crystal & system & theory & remark & Ru 3d5/2 BE (vs. EF, one-point calibration to experiment) [eV] & Ru 3d5/2 binding energy shift relative to the substrate peak [eV] & ΔBE_initial(Ru 3d5/2) vs. substrate peak [eV] & Ru 3d5/2 XPS shift due to final-state effects, measured from the substrate's own peak [eV] \\
\hline
Ru(0001), with a quarter layer of O in hcp hollows (2×2) & surface Ru atom (bonded to O and 9 Ru, and to W of the adsorbate; 1.2 Å below the adsorbate-free surface's top heavy atom) beside reacted WOCl4 (split into Cl3OW (on O and Ru) and Cl (on Ru)), coverage 0.99 per nm² & r²SCAN ΔSCF on r²SCAN+rVV10 geometries & its lab check passed, but had no case like this; other products may be lower & 280.11 & 0.11 & 0.04 & 0.07 \\